Q: What does LDA give for the (001) intermetallic FeCo2 surface [I4/mmm, No. 139] (5.3 Å thick film)?
A: The work function is 4.45 eV.

Task: estimate the PBE result for Na4SbVAs4 [I222].
Answer: calculated band gap 0.91 eV